Task: estimate the spin-polarised G₀W₀@r2SCAN (with r2SCAN+U's spin-orbit coupling added) result for double perovskite strontium nickel tungstate in I4/m (start: r²SCAN).
Answer: r2SCAN+G0W0 band gap with SOC 3.70 eV, splitting between majority- and minority-spin CBMs in r²SCAN-based G0W0 with spin-orbit interaction 0.00 eV and onset of unoccupied d states measured from the conduction band bottom (G0W0+SOC, r2SCAN starting point) 0.00 eV

Task: estimate the spin-polarised G₀W₀@r2SCAN (with r2SCAN+U's spin-orbit coupling added) result for FeCrTeO6 in P4_2nm (start: r²SCAN).
Answer: r2SCAN+G0W0 band gap with SOC 2.22 eV, splitting between majority- and minority-spin CBMs in r²SCAN-based G0W0 with spin-orbit interaction 0.82 eV and onset of unoccupied d states measured from the conduction band bottom (G0W0+SOC, r2SCAN starting point) 0.00 eV

Q: What does spin-polarised G₀W₀@r2SCAN (with PBEsol+U's spin-orbit coupling added) give for MgMnO3 in R-3 (start: r²SCAN)?
A: The r2SCAN+G0W0 band gap with SOC is 3.69 eV, the splitting between majority- and minority-spin CBMs in r²SCAN-based G0W0 with spin-orbit interaction is 0.09 eV and the onset of unoccupied d states measured from the conduction band bottom (G0W0+SOC, r2SCAN starting point) is 0.00 eV.